We ran r2SCAN on an O atom (bonded to 1 In and 2 Ga; 3.45 Å from the defect) at interstitial H (charge -1; as a hydroxyl; nearest metals Ga at 2.3 Å, In at 2.6 Å, In at 2.8 Å, In at 2.8 Å and Ga at 3.0 Å) in amorphous oxide with a metal composition of In:Ga:Zn = 3:1:2 (remark: such values missed their lab check; a learned potential made the glass; it may ionize in a larger cell; metals trap two of the electrons, and in HSE06 such forms are almost never as stable as charge +1) and found that its C_Q(¹⁷O) is 5.19 MHz and its EFG asymmetry parameter η is 0.28.

We ran LAK on r2SCAN geometries on an O atom (bonded to 1 In, 1 Ga and 1 Zn; to 1 In, 1 Ga and 2 Zn without the defect; 2.33 Å from the defect) at an O vacancy with one H 2.3 Å away (charge -1; as H on metal; the missing O was bonded to 3 In and 1 Ga; the metals nearest to the vacant site are In at 1.9 Å, In at 1.9 Å, Ga at 2.1 Å, In at 2.6 Å and Ga at 3.6 Å) in amorphous-phase InGaZnO4 (remark: such values missed their lab check; a learned potential made the glass; it may ionize in a larger cell; metals trap two of the electrons, and in HSE06 such forms are almost never as stable as charge +1) and found that its C_Q(¹⁷O) is 4.07 MHz.

We ran r2SCAN on an O atom (bonded to 1 Ga and 3 Zn; 3.04 Å from the defect) at an O vacancy (charge 0; the missing O was bonded to 1 Ga and 2 Zn; nearest metals Ga at 1.5 Å, Zn at 1.6 Å, Zn at 1.7 Å, Zn at 3.5 Å and Zn at 3.6 Å) in amorphous Ga-Zn mixed oxide with a molar Ga-to-Zn ratio of 1:1 (remark: such values missed their lab check; a learned potential made the glass) and found that its C_Q(¹⁷O) is -2.60 MHz and its EFG asymmetry parameter η is 0.84.

When an O atom (bonded to 2 In and 1 Ga at 1.80 to 2.24 Å) in amorphous In-Ga mixed oxide with a molar In-to-Ga ratio of 1:1 (defect-free, quenched sample 7) is calculated with r2SCAN (remark: such values missed their lab check; a learned potential made the glass), the C_Q(¹⁷O) is 4.75 MHz and the EFG asymmetry parameter η is 0.21.

When an O atom (bonded to 1 In and 2 Ga at 1.79 to 2.12 Å) in amorphous In-Ga oxide (In:Ga = 1:5) (defect-free, quenched sample 4) is calculated with r2SCAN (remark: such values missed their lab check; a learned potential made the glass), the C_Q(¹⁷O) is 5.28 MHz and the EFG asymmetry parameter η is 0.41.

When an O atom (bonded to 2 Ga and 1 Zn; 3.57 Å from the defect) at an O vacancy (charge +2; the missing O was bonded to 2 Ga and 1 Zn; nearest metals Ga at 1.9 Å, Ga at 2.2 Å, Zn at 2.5 Å, Ga at 3.4 Å and Ga at 3.5 Å) in amorphous Ga-Zn mixed oxide with a molar Ga-to-Zn ratio of 2:1 is calculated with r2SCAN (remark: such values missed their lab check; a learned potential made the glass), the C_Q(¹⁷O) is 5.38 MHz and the EFG asymmetry parameter η is 0.61.

We ran HSE06 on r2SCAN geometries on an O atom (bonded to 3 Ga at 1.86 to 2.00 Å) in amorphous In-Ga oxide (In:Ga = 1:2) (defect-free, quenched sample 6) (remark: such values missed their lab check; a learned potential made the glass) and found that its C_Q(¹⁷O) is 5.69 MHz.

We ran LAK on r2SCAN geometries on an O atom (bonded to 3 Ga; to 4 Ga without the defect; 1.97 Å from the defect) at an O vacancy (charge 0; the missing O was bonded to 3 Ga; nearest metals Ga at 2.1 Å, Ga at 2.1 Å, Ga at 2.3 Å, Ga at 3.0 Å and Ga at 3.2 Å) in amorphous-phase Ga2O3 (remark: such values missed their lab check; a learned potential made the glass) and found that its C_Q(¹⁷O) is 4.69 MHz.

We ran HSE06 on r2SCAN geometries on an O atom (bonded to 3 In at 2.06 to 2.14 Å) in amorphous In-Ga mixed oxide with a molar In-to-Ga ratio of 3:1 (defect-free, quenched sample 7) (remark: such values missed their lab check; a learned potential made the glass) and found that its C_Q(¹⁷O) is 4.67 MHz.

When an O atom (bonded to 2 In and 2 Zn at 1.98 to 2.21 Å) in amorphous In-Zn mixed oxide with a molar In-to-Zn ratio of 2:1 (defect-free, quenched sample 5) is calculated with HSE06 on r2SCAN geometries (remark: such values missed their lab check; a learned potential made the glass), the C_Q(¹⁷O) is 2.06 MHz.

When an O atom (bonded to 2 In and 2 Zn; 2.76 Å from the defect) at interstitial H (charge -1; as a hydroxyl; nearest metals Zn at 2.4 Å, Zn at 2.4 Å, Zn at 2.6 Å, Zn at 2.8 Å and In at 2.9 Å) in amorphous In-Zn oxide (In:Zn = 1:5) is calculated with r2SCAN (remark: such values missed their lab check; a learned potential made the glass; it may ionize in a larger cell; metals trap two of the electrons, and in HSE06 such forms are almost never as stable as charge +1), the C_Q(¹⁷O) is -1.39 MHz and the EFG asymmetry parameter η is 0.69.

We ran LAK on r2SCAN geometries on an O atom (bonded to 3 In; 3.17 Å from the defect) at an O vacancy holding two H (charge +2; as one H on metal and a hydroxyl; the missing O was bonded to 2 In and 2 Zn; nearest metals Zn at 1.9 Å, In at 2.4 Å, Zn at 2.7 Å, In at 2.7 Å and Zn at 3.1 Å) in amorphous In-Zn mixed oxide with a molar In-to-Zn ratio of 1:2 (remark: such values missed their lab check; a learned potential made the glass) and found that its C_Q(¹⁷O) is 4.05 MHz.

When an O atom (bonded to 3 Ga at 1.89 Å) in amorphous oxide with a metal composition of In:Ga:Zn = 1:4:1 (defect-free, quenched sample 6) is calculated with r2SCAN (remark: such values missed their lab check; a learned potential made the glass), the C_Q(¹⁷O) is 6.21 MHz and the EFG asymmetry parameter η is 0.24.

We ran r2SCAN on an O atom (bonded to 1 In, 1 Ga and 2 Zn at 1.94 to 2.27 Å) in amorphous oxide with a metal composition of In:Ga:Zn = 2:3:1 (defect-free, quenched sample 6) (remark: such values missed their lab check; a learned potential made the glass; the sign means little, as η is near 1) and found that its C_Q(¹⁷O) is 1.69 MHz and its EFG asymmetry parameter η is 0.99.

When an O atom (bonded to 2 In and 2 Ga; 3.20 Å from the defect) at an O vacancy holding two H (charge +2; as one H on metal and a hydroxyl; the missing O was bonded to 4 In; nearest metals In at 2.1 Å, In at 2.3 Å, In at 2.5 Å, In at 2.6 Å and Ga at 3.3 Å) in amorphous In-Ga-Zn oxide (In:Ga:Zn = 4:1:1) is calculated with HSE06 on r2SCAN geometries (remark: such values missed their lab check; a learned potential made the glass), the C_Q(¹⁷O) is 4.86 MHz.

We ran r2SCAN on an O atom (of a hydroxyl; neighbours Zn at 2.01 Å (which has 4 O), In at 2.24 Å (4 O); H at 0.980 Å; 0.98 Å from the defect) at interstitial H (charge -1; as a hydroxyl; nearest metals Zn at 2.5 Å, Zn at 2.6 Å, In at 2.7 Å, In at 2.8 Å and In at 3.1 Å) in amorphous oxide with a metal composition of In:Ga:Zn = 1:3:6 (remark: such values missed their lab check; a learned potential made the glass; metals trap two of the electrons, and in HSE06 such forms are almost never as stable as charge +1) and found that its C_Q(¹⁷O) is -4.91 MHz and its EFG asymmetry parameter η is 0.84.

We ran LAK on r2SCAN geometries on an O atom (bonded to 1 Ga and 3 Zn; 2.88 Å from the defect) at an O vacancy holding one H (charge +1; as H on metal; the missing O was bonded to 1 In, 1 Ga and 1 Zn; nearest metals Ga at 1.7 Å, Zn at 1.8 Å, In at 2.3 Å, Zn at 3.4 Å and In at 3.5 Å) in amorphous In-Ga-Zn oxide (In:Ga:Zn = 5:1:3) (remark: such values missed their lab check; a learned potential made the glass) and found that its C_Q(¹⁷O) is -3.32 MHz.

When an O atom (bonded to 2 Ga and 1 Zn at 1.83 to 1.89 Å) in amorphous oxide with a metal composition of In:Ga:Zn = 2:1:3 (defect-free, quenched sample 6) is calculated with HSE06 on r2SCAN geometries (remark: such values missed their lab check; a learned potential made the glass), the C_Q(¹⁷O) is 5.36 MHz.

When an O atom (bonded to 3 In and 1 Zn; 3.58 Å from the defect) at an O vacancy (charge 0; the missing O was bonded to 1 In, 2 Ga and 1 Zn; nearest metals Ga at 1.8 Å, In at 1.8 Å, Zn at 2.5 Å, Ga at 2.5 Å and Ga at 3.5 Å) in amorphous oxide with a metal composition of In:Ga:Zn = 3:2:1 is calculated with LAK on r2SCAN geometries (remark: such values missed their lab check; a learned potential made the glass), the C_Q(¹⁷O) is 2.09 MHz.

When an O atom (bonded to 2 In and 1 Zn; 3.26 Å from the defect) at an O vacancy (charge 0; the missing O was bonded to 3 In and 1 Zn; nearest metals In at 2.1 Å, In at 2.1 Å, Zn at 2.6 Å, In at 2.9 Å and Zn at 3.7 Å) in amorphous oxide with a metal composition of In:Ga:Zn = 10:1:1 is calculated with r2SCAN (remark: such values missed their lab check; a learned potential made the glass), the C_Q(¹⁷O) is -5.27 MHz and the EFG asymmetry parameter η is 0.75.

When an O atom (bonded to 4 Zn; 2.71 Å from the defect) at an O vacancy with one H 2.1 Å away (charge -1; as H on metal; the missing O was bonded to 1 Ga and 2 Zn; the metals nearest to the vacant site are Ga at 1.4 Å, Zn at 1.7 Å, Zn at 1.7 Å, Zn at 2.9 Å and Ga at 3.2 Å) in amorphous Ga-Zn mixed oxide with a molar Ga-to-Zn ratio of 1:5 is calculated with LAK on r2SCAN geometries (remark: such values missed their lab check; a learned potential made the glass; metals trap two of the electrons, and in HSE06 such forms are almost never as stable as charge +1), the C_Q(¹⁷O) is 1.36 MHz.

When an O atom (bonded to 2 In and 1 Zn; 3.37 Å from the defect) at an O vacancy holding one H (charge -1; as H on metal; the missing O was bonded to 2 In and 1 Ga; nearest metals In at 2.0 Å, In at 2.1 Å, Ga at 2.1 Å, Zn at 2.7 Å and Zn at 3.2 Å) in amorphous In-Ga-Zn oxide (In:Ga:Zn = 2:1:1) is calculated with r2SCAN (remark: such values missed their lab check; a learned potential made the glass; it may ionize in a larger cell; metals trap two of the electrons, and in HSE06 such forms are almost never as stable as charge +1), the C_Q(¹⁷O) is -4.99 MHz and the EFG asymmetry parameter η is 0.64.

When an O atom (bonded to 3 In and 1 Zn; 3.13 Å from the defect) at an O vacancy (charge 0; the missing O was bonded to 3 In and 1 Zn; nearest metals Zn at 1.6 Å, In at 2.0 Å, In at 2.0 Å, In at 2.9 Å and In at 3.1 Å) in amorphous In-Zn mixed oxide with a molar In-to-Zn ratio of 1:1 is calculated with HSE06 on r2SCAN geometries (remark: such values missed their lab check; a learned potential made the glass), the C_Q(¹⁷O) is -0.87 MHz.

When an O atom (neighbours Ga at 1.93 Å (which has 3 O), In at 2.06 Å (5 O), In at 2.08 Å (4 O); 2.99 Å from the defect) at an O vacancy (charge 0; the missing O was bonded to 1 In, 1 Ga and 1 Zn; nearest metals Ga at 1.7 Å, Zn at 1.8 Å, Zn at 2.6 Å, In at 2.9 Å and Ga at 3.7 Å) in amorphous oxide with a metal composition of In:Ga:Zn = 2:1:2 is calculated with LAK on r2SCAN geometries (remark: such values missed their lab check; a learned potential made the glass), the C_Q(¹⁷O) is 5.03 MHz and the EFG asymmetry parameter η is 0.26.

When an O atom (bonded to 3 In and 1 Ga; 3.99 Å from the defect) at an O vacancy (charge 0; the missing O was bonded to 2 In and 1 Ga; nearest metals In at 1.4 Å, Ga at 1.8 Å, In at 2.9 Å, In at 3.3 Å and Zn at 3.5 Å) in amorphous oxide with a metal composition of In:Ga:Zn = 3:1:1 is calculated with r2SCAN (remark: such values missed their lab check; a learned potential made the glass; includes a lasting rearrangement of the glass), the C_Q(¹⁷O) is -2.42 MHz and the EFG asymmetry parameter η is 0.42.

When an O atom (bonded to 1 In and 3 Zn; 3.24 Å from the defect) at an O vacancy with one H 3.4 Å away (charge -1; as H on metal; the missing O was bonded to 4 Zn; the metals nearest to the vacant site are In at 1.8 Å, Zn at 1.9 Å, Zn at 1.9 Å, Zn at 2.7 Å and Zn at 3.1 Å) in amorphous In-Zn oxide (In:Zn = 1:3) is calculated with LAK on r2SCAN geometries (remark: such values missed their lab check; a learned potential made the glass; it may ionize in a larger cell; metals trap two of the electrons, and in HSE06 such forms are almost never as stable as charge +1), the C_Q(¹⁷O) is 2.94 MHz.

When an O atom (bonded to 1 In, 1 Ga and 1 Zn; 3.11 Å from the defect) at interstitial H (charge -1; as H on metal; nearest metals Zn at 1.6 Å, Zn at 1.7 Å, Ga at 3.0 Å, Ga at 3.1 Å and Zn at 3.6 Å) in amorphous oxide with a metal composition of In:Ga:Zn = 1:1:4 is calculated with LAK on r2SCAN geometries (remark: such values missed their lab check; a learned potential made the glass; usually not the lowest form at this charge), the C_Q(¹⁷O) is 5.30 MHz.

We ran r2SCAN on an O atom (bonded to 1 In, 2 Ga and 1 Zn at 1.94 to 2.10 Å) (the lower in coupling of 2 such) in amorphous oxide with a metal composition of In:Ga:Zn = 1:2:1 (defect-free, quenched sample 8) (remark: such values missed their lab check; a learned potential made the glass) and found that its C_Q(¹⁷O) is -2.48 MHz and its EFG asymmetry parameter η is 0.19.

We ran LAK on r2SCAN geometries on an O atom (bonded to 1 In and 2 Ga; 2.71 Å from the defect) at interstitial H (charge -1; as H on metal; nearest metals Ga at 1.5 Å, In at 2.5 Å, Ga at 2.6 Å, Ga at 3.1 Å and In at 3.4 Å) in amorphous In-Ga oxide (In:Ga = 2:1) (remark: such values missed their lab check; a learned potential made the glass; usually not the lowest form at this charge; includes a lasting rearrangement of the glass) and found that its C_Q(¹⁷O) is 5.57 MHz.

We ran r2SCAN on an O atom (bonded to 1 Ga and 3 Zn at 1.88 to 2.06 Å) in amorphous Ga-Zn mixed oxide with a molar Ga-to-Zn ratio of 1:2 (defect-free, quenched sample 6) (remark: such values missed their lab check; a learned potential made the glass) and found that its C_Q(¹⁷O) is -2.03 MHz and its EFG asymmetry parameter η is 0.61.

We ran HSE06 on r2SCAN geometries on an O atom (bonded to 1 In and 2 Ga at 1.84 to 2.18 Å) in amorphous oxide with a metal composition of In:Ga:Zn = 1:3:2 (defect-free, quenched sample 6) (remark: such values missed their lab check; a learned potential made the glass) and found that its C_Q(¹⁷O) is -3.77 MHz.

We ran HSE06 on r2SCAN geometries on an O atom (bonded to 3 Ga; 3.15 Å from the defect) at interstitial H (charge +1; as a hydroxyl; nearest metals Ga at 2.4 Å, Ga at 2.5 Å, Ga at 2.5 Å, Zn at 3.0 Å and Ga at 3.1 Å) in amorphous Ga-Zn mixed oxide with a molar Ga-to-Zn ratio of 5:1 (remark: such values missed their lab check; a learned potential made the glass) and found that its C_Q(¹⁷O) is 6.72 MHz.